| Compound | Case | Functional | Remark | Bader charge of the adsorbed In atom [e] | Bader charge of the adsorbed C atom [e] |
|---|---|---|---|---|---|
| pristine GaP(110) | reaction InCH3(g) → InCH3* (adsorption of a growth species), cell area 1.25 nm² | r2SCAN+rVV10 | charges from the smooth valence density | 0.74 | -0.38 |